Calculated properties

| crystal | case | theory | remark | result |
|---|---|---|---|---|
| *CH₃CH₂CH₂CH → *CH₃CH₂CH₂C + *H over Ru(0001) | - | harmonic transition-state theory on optB88-vdW//rev-vdW-DF2 | the same calculation in rev-vdW-DF2 missed its lab check on barriers | log10 of the forward rate constant in s⁻¹ (200 °C) 13.0; log10 of the forward rate constant in s⁻¹ (300 °C) 13.1; log10 of the forward rate constant in s⁻¹ (400 °C) 13.1; log10 of the backward rate constant in s⁻¹ (300 °C, per site at unit coverages) 6.1 |
| formation of NH* and adsorbed atomic carbon from CNH* on rhodium (111) precovered with C at an areal density of 4.0 at./nm² | 1.01 nm² cell | harmonic transition-state theory on RPBE//rev-vdW-DF2 | the barrier may be too high, as the path starts above the reactants' lowest state; the layer rearranges into a higher form than its reference, and a lower one may exist | log10 of the forward rate constant in s⁻¹ (200 °C) -10.9; log10 of the forward rate constant in s⁻¹ (300 °C) -6.9; log10 of the forward rate constant in s⁻¹ (400 °C) -4.1 |
| HCOOH(ads) → CHOH(ads) + O(ads) on Mo(110) at an O precoverage of 10.7 nm⁻² | 1.12 nm² cell | harmonic transition-state theory on r2SCAN+rVV10//rev-vdW-DF2 | the same calculation in rev-vdW-DF2 missed its lab check on clean surfaces' barriers; the layer rearranges into a lower form than its reference; the layer has a lower arrangement that the search missed; the barrier may be far too high, as the path may not begin at the reactant's lowest pose; counts from the reactant's rearranged layer; the top may be too high, as its layer is in a higher form than the reactant's | log10 of the forward rate constant in s⁻¹ (200 °C) -0.4; log10 of the forward rate constant in s⁻¹ (300 °C) 1.8; log10 of the forward rate constant in s⁻¹ (400 °C) 3.4 |
| MoOI₄* → MoOI₃* + I* on the Si-terminated (101̄1) surface of hexagonal MoSi₂ | - | harmonic transition-state theory on rev-vdW-DF2 | this method missed its lab check on barriers; the saddle has no imaginary mode on a rigid slab; the saddle is mainly another motion than the bond's breaking; further bonds break past the saddle | log10 of the forward rate constant in s⁻¹ (200 °C) 10.5; log10 of the forward rate constant in s⁻¹ (300 °C) 10.9; log10 of the forward rate constant in s⁻¹ (400 °C) 11.1; log10 of the reaction probability per collision from the gas (300 °C) 0.0 |
| adsorbate reaction BCl* + H* ⟶ HCl* + B* on the (111) surface of iridium | - | harmonic transition-state theory on r2SCAN+rVV10//rev-vdW-DF2 | the same calculation in rev-vdW-DF2 missed its lab check on barriers; only an estimate, as no saddle converged | log10 of the forward rate constant in s⁻¹ (200 °C, per site at unit coverages) -8.0; log10 of the forward rate constant in s⁻¹ (300 °C, per site at unit coverages) -4.3; log10 of the forward rate constant in s⁻¹ (400 °C, per site at unit coverages) -1.7; log10 of the backward rate constant in s⁻¹ (300 °C, per site at unit coverages) 10.5 |